First-principles data

1. an intermediate of the gas-phase oxygen transfer CoCp(CO) + N2O → CoOCp(CO) + N2, triplet, with both the old and the new bonds: ωB97X-D3(BJ) N–O distance (bond broken in the reaction) 1.38 Å, nitrogen-oxygen bond order from Mayer analysis for the bond that the reaction breaks 0.95, Co-O internuclear distance for the bond formed in going from reactants to products 1.85 Å, Co–O Mayer BO (bond made in the reaction) 0.72
2. elemental ruthenium (space group No. 194), ledge along [-12-10] characteristic of vicinal planes tilted towards (0001) from the (10-11) face, unreconstructed, terrace ending in a close pair of planes, one layer high, from the vicinal (10-12) surface with terraces 6.0 Å wide, second lowest-energy edge termination in PBEsol, whose least coordinated atom is Ru with 7 neighbours, for the Ru atom with 7 neighbours within 3.15 Å: GGA-PBEsol displacement u⊥ from the bulk lattice site (normal to the vicinal plane, positive outwards) -0.12 Å, average change from bulk in the lengths of bonds to neighboring atoms -2.3 %, εd − EF (occupied states only) -2.52 eV
3. reaction Ti(N(CH3)2)(Cp)* → Ti(Cp)* + N(CH3)2* on Si-terminated C54-TiSi2(111): rev-vdW-DF2 (remark: this method puts whole depositions too far uphill) reaction energy for separately adsorbed reactants and products -0.49 eV
4. H2 adsorbed on Si-terminated ZrSi2(021) (axes c < a < b): RPBE//rev-vdW-DF2 (remark: the same calculation in rev-vdW-DF2 missed its lab check) surface binding energy of the adsorbate, Eb (negative if bound) 0.06 eV
5. nickel disilicide, type A step (close-packed edge, {100}-type riser) between (111) terraces, fluorite structure, unreconstructed, terrace ending in a whole Si-Ni-Si layer, one layer high, from the vicinal (113) surface with terraces 5.5 Å wide, third lowest-energy edge termination in PBEsol at midway chemical potentials, whose least coordinated atom is Ni with 4 neighbours, with 1 fewer Si atom per period than the crystal and its terraces would have: LDA on rescaled PBEsol geometries (remark: the same calculation in r2SCAN+rVV10 missed its lab check) formation energy per step period at the center of the chemical potential range bounded by the pure elements 1119 meV, step energy per unit length at chemical potentials midway between the pure-element limits 295.2 meV/Å, step formation energy per period in the Ni-rich limit (μ_Ni of pure Ni) 774 meV, step formation energy per period in the Si-rich limit (μ_Si of pure Si) 1464 meV
6. unsupported (011) nanosheet comprising 8 cationic layers of m-Hf0.5Zr0.5O2 (P21/c), Hf and Zr in alternate planes, with 1 × (O replaced by NH) on each face per 38 Å² cell: r²SCAN+rVV10 (remark: not checked against measurements; sensitive to the arrangement of H) average cation Bader charge in cation layer 1 (counted from the surface with the higher vacuum level) 2.57 e, average cation Bader charge in cation layer 2 (counted from the surface with the higher vacuum level) 2.63 e, average cation Bader charge in cation layer 3 (counted from the surface with the higher vacuum level) 2.66 e, average cation Bader charge in cation layer 4 (counted from the surface with the higher vacuum level) 2.66 e, average cation Bader charge in cation layer 5 (counted from the surface with the higher vacuum level) 2.66 e, average cation Bader charge in cation layer 6 (counted from the surface with the higher vacuum level) 2.66 e
7. bare W(110), reaction MoO2Cl2 → MoO2Cl* + Cl* at a full inhibitor layer of aniline (bound by aniline → C6H6N* + ½ H2; 2.0 per nm²), 1.48 nm² cell, gas at 10 Pa: transition-state theory on optB88-vdW//r²SCAN+rVV10 (remark: not checked against measurements; an unconfirmed saddle; the product can fall back, so it assumes a further step that takes 1 s; with estimated vibrations) log10(net TOF / s⁻¹) at 250 °C, without competing reactions 3.6, log10(net TOF / s⁻¹) at 400 °C, without competing reactions 2.8, log10(net TOF / s⁻¹) at 550 °C, without competing reactions 2.3
8. gas-phase dissociative ionization e⁻ + MgCl(OEt) → Mg(OEt) + Cl⁺ + 2 e⁻: CCSD(T)//ωB97X-D3(BJ) (remark: not checked against measurements) reaction threshold energy from thermochemistry at 0 K 17.70 eV
9. polar orthorhombic (Pca21) HfO2 with Al on 6.25% of the cation sites and compensating vacancies on 1.56% of the O sites, (001) film at -3% biaxial strain, one quasi-random Hf30Al2O63 cell, single domain, axis 1 the long one and 3 along the polarization as counted from fluorite: GGA-PBEsol (remark: not checked against measurements) elastic stiffness constant C11 429 GPa, elastic stiffness constant C22 407 GPa, elastic stiffness constant C33 441 GPa, elastic stiffness constant C23 166 GPa, elastic stiffness constant C13 135 GPa, elastic stiffness constant C12 214 GPa
10. ion-pair production in the gas phase (e + HOF → H⁺ + OF⁻ + e): B2GP-PLYP-D3(BJ)//ωB97X-D3(BJ) (remark: not checked against measurements) reaction threshold energy from thermochemistry at 0 K 15.46 eV
11. GaN in the flat-layer P6_3/mmc-type hexagonal structure (planarity imposed), 16.7% of cation sites occupied by Lu, clamped to the wurtzite phase's (0001) plane at +3% biaxial strain, one quasi-random Ga40Lu8N48 cell: r²SCAN+rVV10 (remark: not checked against measurements) unit-cell parameter a 3.363 Å, unit-cell parameter c 4.769 Å
12. 4H-carborundum, defect pair of N replacing C and a Si vacancy, 4H polytype, charge -2, spin 1/2, on the hexagonal site of C and the quasi-cubic site of Si, about C1 symmetry, nucleus: C with 4 Si at 1.87 to 1.90 Å, 2.91 Å from the atom with the most spin: DD-PBE0 on HSE06 geometries ¹³C isotropic hyperfine parameter a_iso 15.8 MHz, dipolar ¹³C hyperfine coupling constant T (A∥ = a_iso + 2T) 4.22 MHz, net unpaired spin inside the atomic Voronoi polyhedron 0.038 electrons